First-principles data

| Formula | Space group | Case | Functional | Result | measured |
|---|---|---|---|---|---|
| CdIn4Sb4Se | R3m | interstitial H | the study of a defect (r2SCAN+rVV10, against HSE06's band edges) | defect's formation energy in mid-gap, under the growth that favours it 1.53 eV | - |
| P4O6 | Fd-3m | no spin | r2SCAN | density 1.96 g/cm³; cohesive energy 4.66 eV/atom | P2O3 (monoclinic, P21/m): density 2.135 g/cm³; P4O6 (P21/m): cohesive energy 4393.7 kJ/mol (298 K) |
| L12 MnPt3 | - | - | r2SCAN | mean energy of a set of vacancies 1.57 eV | - |
| Hf4La3NdO14 | R-3m, rhombohedral | - | r2SCAN | electronic permittivity by r2SCAN 4.30 | - |